Formula	Symmetry	System	Theory	Remark	Result
vacancy-compensated Lu-doped Pca2₁ Hf0.5Zr0.5O2, Lu on 6.25% of cation sites and vacancies on 1.56% of O sites	-	uniform switching with polar-spacer interchange, (111) film, ε_biax = +2%, one quasirandom Hf15Zr15Lu2O63 cell	r²SCAN	not checked against measurements	switching barrier 28.4 meV per formula unit; energy of the reversed state relative to the start, with the dopants left in place 4.7 meV per formula unit; spontaneous polarization (half the charge switched along c) 41.4 μC/cm²
interstitial H in non-crystalline Sn-Zn oxide of metal ratio Sn:Zn = 1:1	-	-	HISS	a learned potential made the glass; leaves out levels buried in the valence band	standard deviation over sites of the filled Kohn-Sham level of H (charge -1) 0.23 eV
F/a-Al2O3 at 7.2 F atoms nm⁻²	-	F atom (bonded to C; F-C 1.30 Å; one of 4 alike) of intact adsorbed hexafluorobutadiene, at a coverage of 0.90/nm²	HSE06 ΔSCF on r²SCAN+rVV10 geometries	its lab check passed, but had no case like this; one small patch, and a learned potential made the glass; the surface is metastable, as it has a lower form	core-level F 1s binding energy (from the vacuum level of the adsorbate-free surface, calibrated to one measured line) 694.87 eV
amorphous 2:3:1 indium-gallium-zinc oxide	-	O atom (bonded to 2 In and 1 Ga; 3.83 Å from the defect) at an O vacancy holding one H (charge -1; as H on metal; the missing O was bonded to 3 In; nearest metals In at 1.8 Å, In at 2.3 Å, In at 2.5 Å, Zn at 2.9 Å and Ga at 3.0 Å)	HSE06 on r²SCAN geometries	such values missed their lab check; a learned potential made the glass; metals trap two of the electrons, and in HSE06 such forms are almost never as stable as charge +1	quadrupole coupling C_Q of ¹⁷O 5.30 MHz
rutile magnesium fluoride	P4_2/mnm, #136	substitutional iridium on the magnesium site	DD-RSH-CAM	a further charge may be stable	lowest stable charge -4 e
amorphous In-Zn oxide (In:Zn = 1:2)	-	O atom (bonded to 3 Zn; to 1 In and 3 Zn without the defect; 3.39 Å from the defect) at an O vacancy with two H 4.3 Å away (charge 0; as two H on metals; the missing O was bonded to 4 In; the metals nearest to the vacant site are In at 2.2 Å, In at 2.7 Å, In at 2.7 Å, In at 2.9 Å and Zn at 3.0 Å)	LAK on r²SCAN geometries	such values missed their lab check; a learned potential made the glass; includes a lasting rearrangement of the glass	quadrupole coupling C_Q of ¹⁷O 4.27 MHz
Au adatom on free-standing monolayer MoSi2N4	-	-	HSE	such sites, shapes and spins missed their lab check	height of the Au atom above the sheet's outer atomic plane (charge 0) 2.61 Å; Bader charge of the Au atom (charge 0) -0.07 e; net spin moment (charge -1) 0.0 μB; distance from the Au atom to its nearest neighbour, Si (charge -1) 2.30 Å; height of the Au atom above the sheet's outer atomic plane (charge -1) 2.85 Å; Bader charge of the Au atom (charge -1) -0.67 e
CoCp2 adsorbed on amorphous HfO2 with 6.7 F per nm²	-	coverage 0.84 per nm², intact	RPBE-D3//r²SCAN+rVV10	not checked against measurements; one small patch, and a learned potential made the glass; the surface is metastable, as it has a lower form	adsorption energy (negative if bound) -0.99 eV
hexagonal gallium nitride	-	substitutional boron on the gallium site neighboring substitutional boron on the gallium site, charge +1, C1 symmetry, local vibrational mode: the 2nd highest of 13 found about its light atoms	r²SCAN	further local modes may be missing	harmonic wavenumber 927 cm-1; harmonic wavenumber (¹⁰B in place of ¹¹B at both of the defect's B) 958 cm-1
decomposition of surface-bound SiHCl3 to surface-bound SiHCl2 and Cl on Si-terminated IrSi(011) (b < a < c) bearing an Si precoverage of 7.6 per nm²	-	A = 1.57 nm²	harmonic transition-state theory on RPBE//rev-vdW-DF2	the saddle is mainly another motion than the bond's breaking; the reactant is unbound in this method, so this means little	log10 of the forward rate constant in s⁻¹ (200 °C) 6.5; log10 of the forward rate constant in s⁻¹ (300 °C) 7.5; log10 of the forward rate constant in s⁻¹ (400 °C) 8.2
bulk CuI crystal	F-43m	etch reaction CuI(s) + 2 pyridine(g) → CuI(py)2(g) (py = pyridine)	rev-vdW-DF2//r²SCAN+rVV10	only r2SCAN+rVV10 has a lab check's verdict	overall reaction energy per atom removed -0.05 eV
bare Al(111)	-	band of the Al-Cl stretch of Cl bonded to Al and Mo (mixed with the antisymmetric Mo-Cl stretch of Cl bonded to Al and Mo; Al-Mo stretch of Mo bonded to four Al and four Cl; 3 modes per cell) at the reacting site before the step MoCl4* → MoCl3* + Cl* (earlier: MoCl5 dissociates at its bond to Cl), 1.1 nm² cell	GGA-PBEsol	such values missed their lab check in r2SCAN+rVV10	harmonic wavenumber (intensity-weighted mean) 325 cm-1
CH3O(ads) on Ir(211) with an initial acetylacetonate coverage of 1.6 per nm²	-	1.82 nm² cell, acac: acetylacetonate	rev-vdW-DF2	this method missed its lab check on clean surfaces; the layer has a lower arrangement that the search missed; the search may have missed a lower arrangement of the layer; the clean surface's cell may differ in width	change in adsorption energy from the clean surface (positive if weaker) 0.08 eV
amorphous In-Zn oxide (In:Zn = 1:3)	-	O atom (bonded to 1 In and 3 Zn; 3.07 Å from the defect) at an O vacancy (charge 0; the missing O was bonded to 2 In and 1 Zn; nearest metals Zn at 1.2 Å, In at 1.9 Å, In at 2.1 Å, Zn at 3.2 Å and Zn at 3.4 Å)	LAK on r²SCAN geometries	such values missed their lab check; a learned potential made the glass	quadrupole coupling C_Q of ¹⁷O 2.53 MHz
aqueous [Ag(C2H4NO2)2]⁻	-	distorted T-shaped, singlet, ligand bound by 2 amine N and 1 carboxyl O; ligand, in any protonation state: glycinate	ωB97M-V/SMD//B3LYP-D4 with no outer waters	-	lowest Wiberg bond order from Ag to the ligand's amine N 0.26; highest Wiberg bond order from Ag to the ligand's amine N 0.27
Nb in place of one Ti atom 0.2 Å below the TiN(100) surface	-	-	BEEF-vdW on rescaled rev-vdW-DF2 geometries	the same calculation in rev-vdW-DF2 missed its lab check on pure metals; reference state: run without spin, though it may be magnetic	segregation energy (from the like site 4.2 Å deep, negative if this site is favored) -0.19 eV